DFT results

r2SCAN+rVV10 predicts that the etch step (*C)3SiH + HF(g) → (*C)3SiF + H2(g) (HF replacing H) on (0001)-oriented 4H-SiC in which every outermost silicon atom carries one hydrogen atom (0.98 nm² supercell) (remark: on the hexagonally stacked one of this polytype's two terraces) has an E_HOMO − E_vac of the slab before reaction of -6.13 eV, a slab LUMO energy vs. vacuum before the reaction step of -3.29 eV and a difference in outward supercell dipole between the transition state and the starting surface (TS minus surface) of -0.03 e Å.
r2SCAN+rVV10 predicts that the reaction SiH2(g) + H* → SiH3* (insertion in a surface bond) at a surface Si atom on H-covered Si(001)-2×1 (surface cell area 2.36 nm²) (remark: not checked against measurements; no saddle was found) has an Ea from the start of the path of 0.00 eV.